Computed values

r2SCAN meta-GGA predicts that LiCaBr3 [Pm-3m, No. 221] (remark: doubtful) has a hole eff. mass (directional harmonic avg.) of 1.436 m0.